Simulation summary

SevenNet-0+D3(BJ) (machine-learned potential) run on ordered ZnSe0.5Te0.125S0.375 in R3m, rhombohedral finished: bulk modulus = 65 GPa